2H-vanadium disulfide by OFR2 (remark: doubtful: it includes the strain energy of another functional's geometry) → energy relative to the 1T phase -28.65 meV/atom
2H-niobium diselenide by RPA@r2SCAN (remark: doubtful: a label or description may not fit the structure that was computed) → energy relative to the 1T phase -36.27 meV/atom
cubic titanium ditelluride (space group Pa-3) by r²SCAN (remark: doubtful: it includes the strain energy of another functional's geometry) → energy relative to the 1T phase 227.2 meV/atom
hexagonal platinum ditelluride (space group P63/mmc) by RPA@r2SCAN → energy relative to the 1T phase 315.2 meV/atom
hexagonal silicon ditelluride (space group P63/mmc) by HISS (remark: doubtful: it includes the strain energy of another functional's geometry) → energy relative to the 1T phase 317.7 meV/atom
cubic vanadium ditelluride (space group Pa-3) by AM05+SOC (remark: doubtful: it includes the strain energy of another functional's geometry) → energy relative to the 1T phase 91.70 meV/atom
TiS2 (space group Pa-3) by rSCAN (remark: doubtful: it includes the strain energy of another functional's geometry) → energy relative to the 1T phase 320.9 meV/atom
2H-TaTe2 (space group P63/mmc) by PET-MAD-S 1.6 (machine-learned potential) (remark: doubtful: it includes the strain energy of another functional's geometry) → energy relative to the 1T phase -11.07 meV/atom
hexagonal palladium diselenide (space group P63/mmc) by HSE12 (remark: doubtful: it includes the strain energy of another functional's geometry) → energy relative to the 1T phase 296.9 meV/atom